Compound & Space group & Case & Functional & Remark & Result & experiment \\
\hline
Ti$_2$CO & #166 & - & MACE-MPA-0 (machine-learned potential) & without LO-TO splitting & top zone-centre optical mode 556 1/cm & - \\
(0001) β-trisilicon tetranitride surface & - & 5.8 Å thick layer & HSE06 & - & electron affinity χ 3.43 eV & Si3N4 (amorphous): electron affinity 2.1 eV \\